Sc8CN3 (space group R-3m), (0001)-oriented surface, 4 Sc termination above CN3
functional: r2SCAN
outer atoms move out from slab middle (Sc): 0.01 Å